- wurtzite GaN (space group P63mc), B on Ga's site next to Fe on Ga's site, charge +1, spin 3, about C1 symmetry, nucleus: Ga with 4 N at 1.95 to 1.96 Å, 3.23 Å from the atom with the most spin: HSE (remark: a state with opposed spins is lower; not HSE06's ground state; the isotropic part lacks core polarization) principal value of A(⁶⁹Ga) closest to zero 4.40 MHz, ⁶⁹Ga principal hyperfine coupling constant (second largest in magnitude) 5.10 MHz, principal value of A(⁶⁹Ga) with the greatest magnitude 7.28 MHz